Formula & Symmetry & Case & Theory & Result \\
\hline
monoclinic BiSc6Se3(100) surface & No. 11 & d_slab = 10.0 Å & DFT-HSE06 & calculated VBM–CBM gap 0.0 eV \\
AlB2-type BaGa2 & - & - & r2SCAN+SOC & near-Fermi-level density of states (DOS, window half-width ≈ 0.4 eV) 0.520 states/eV per atom \\